First-principles data

rhombohedral Sc₂STe₂ (space group R-3m) by SCAN (remark: doubtful: it includes the strain energy of another functional's geometry) → ΔE_f -1.55 eV atom⁻¹
La2CuSn6 (space group Amm2) by PET-OMAD-S (machine-learned potential) → V/N 26.2 Å^3/atom